Simulation summary

Formula	Symmetry	System	Theory	Remark	Formation energy with the Fermi level at midgap [eV]
ordered In0.75Al0.25Sb	P-43m	antimony-site carbon (CSb), under the most favorable growth conditions for the defect	r2SCAN+rVV10 with HSE06 band edges	-	2.63
BaCaGa4O8	Imm2	K on Ba's site, in the growth that favours it most	r2SCAN with HSE06 band edges	further charges may be stable	0.32
Cu2ZnSnS4	I-42m	Sn on Zn's site, in the growth that favours it most	r2SCAN with HSE06 band edges	further charges may be stable	1.18
ZnS	P3m1	zinc-site copper (CuZn), 1b position, (x, y, z) = (1/3, 2/3, 0.75), growth chemical potentials giving the defect its lowest E_form	r2SCAN with HSE06 band edges	further charges may be stable	0.06
CsAgHfTe3	P21/m	Sr on Ag's site, in the growth that favours it most	r2SCAN+rVV10 with HSE06 band edges	-	2.25
αII-VO(PO4)	-	native oxygen interstitial (O_i), under the most favorable growth conditions for the defect	r2SCAN+rVV10 with HSE06 band edges	further charges may be stable	2.78
Sc2GeSe4	Fd-3m	scandium-on-germanium antisite (ScGe), under the most favorable growth conditions for the defect	r2SCAN+rVV10 with HSE06 band edges	-	0.93
CoPSe	Pbca	Sb on Se's site, in the growth that favours it most	r2SCAN with HSE06 band edges	further charges may be stable	0.94